First-principles data

Mg-site As in rock-salt magnesium oxide (defect charge of +1) was studied in PBEsol (partly with r2SCAN force constants) + T-matrix (remark: not checked against measurements; the defect's scattering is probably a little low; a weak resonance can come from the cell's size), where its phonon-scattering resonance frequency f_res equals 4.7 THz.
Within PBEsol (partly with r2SCAN force constants) + T-matrix, interstitial Ni in BN (space group F-43m) (charge +2, 2 unpaired electrons) (remark: not checked against measurements; the defect's scattering is probably a little low; a weak resonance can come from the cell's size; leaves out scattering by the defect's spin or reorientation; rough, as a distortion around the defect is nearly unstable) is found to have a phonon-scattering resonance frequency f_res of 5.0 THz.
Within HSE06 (partly with r2SCAN force constants) + T-matrix, La on Si's site in 4H-SiC (space group P63mc) (4H polytype, quasi-cubic (k) Si site, charge -1) (remark: not checked against measurements; the defect's scattering is probably a little low; a weak resonance can come from the cell's size; from a small supercell, whose images affect the defect strongly) is found to have a phonon-scattering resonance frequency f_res of 2.8 THz.
An interstitial H atom in diamond cubic silicon (defect charge of +1) was studied in r2SCAN + T-matrix (remark: not checked against measurements; rough, as an atom is too loosely held to be harmonic), where its phonon-scattering resonance frequency f_res equals 3.0 THz.